Simulation summary

* AlFeMnW(110) surface in F-43m, no. 216, 10.3 Å thick: DFT (LDA) near-Fermi-level density of states (DOS, window half-width ≈ 0.2 eV) 0.812 states/eV per atom, spin polarization near the Fermi level -20.42 %, maximum site-projected spin moment 1.856 μB
* GaAl3Au4Zr4 in P-43m, no. 215: MACE-MPA-0 (machine-learned potential) speed of sound (shear waves, polycrystal) 2.250 km s⁻¹, Debye temperature (elastic) 271.1 K
* Mo2Co3Si4 in Imm2: DFT (LDA) (remark: doubtful: it includes the strain energy of another functional's geometry) E_form -0.45 eV per atom
* In3CoY8 in P63mc, no. 186, neutral Y antisite on the In site, supercell size: 24 atoms: DFT (r2SCAN) calculated E_LUMO − E_HOMO 0.000 eV
* ScSrAs in P4/nmm, no. 129, neutral vacant As site, supercell size: 48 atoms: DFT (r2SCAN) near-Fermi-level density of states (DOS, window half-width ≈ 0.4 eV) 0.816 states/eV per atom
* PdCuZnAl in F-43m: DFT-PBEsol (remark: without LO-TO splitting) highest Γ-point phonon frequency 269 cm-1
* VTa2O6 in P42/mnm, no. 136, substitutional Nb on the Ta site, 1/8 substitution: hybrid DFT (HSE06) (remark: not the ground state) energy of substitution 0.73 eV
* Sn11Ba4Ge in Imm2, no. 44: DFT-PBEsol E_form -0.51 eV per atom
* YScCu in I4mm, neutral Y-on-Cu antisite, 27-atom cell, from the pure elements: r2SCAN+SOC (remark: doubtful: it includes the strain energy of another functional's geometry) defect formation energy 1.66 eV
* Na2Li2IrO4 in C2/m, (001) surface, 12.0 Å film: DFT (r2SCAN) magnetic moment per atom 0.11 Bohr magnetons per atom
* ZrTi3Te8 in R-3m, sheet, 3 layers: HSE06+D3(BJ) (remark: doubtful) near-Fermi-level density of states (DOS, window half-width ≈ 0.2 eV) 0.196 states/eV per atom
* VCoO4(100) surface in C2/m, no. 12, 11.0 Å thick: hybrid DFT (HSE06) CBM depth below vacuum 6.58 eV
* AlGa2As2Sb in Imm2, no. 44: DD-PBE0 calculated electronic band gap 0.85 eV
* W2Ir3Co3 in P-6m2, neutral W vacancy (site 1 of 2), 24-atom cell: DFT (r2SCAN) near-Fermi-level density of states (DOS, window half-width ≈ 0.4 eV) 0.846 states/eV per atom, spin polarization near the Fermi level -27.74 %, cell spin magnetic moment 12.55 μB, maximum site-projected spin moment 1.580 μB
* BiHgBaNa in F-43m, no. 216, neutral vacant Hg site, 32-atom supercell, referenced to the pure elements: r2SCAN+SOC (remark: doubtful: it includes the strain energy of another functional's geometry) defect formation energy 0.40 eV
* Cd7Se6Te in R3m, no. 160, neutral Cd self-interstitial, 42-atom supercell, referenced to the pure elements: PET-MAD-S 1.6 (machine-learned potential) defect formation energy 1.78 eV